Calculations on C10H8Cl2I2N2Pt (C2/c, no. 15) with r2SCAN + SOC yield a valence spin splitting of 0.00 meV, a valence spin splitting coefficient α of 0.00 eV Å, a conduction spin splitting of 0.00 meV and a conduction spin splitting coefficient α of 0.00 eV Å. Calculations on the 151Eu nuclear gamma resonance (NGR) spectrum of Eu2SiSe4 (P21/m, no. 11) with r2SCAN+rVV10 yield a mean isomer shift against EuF3 of -13.3 mm/s.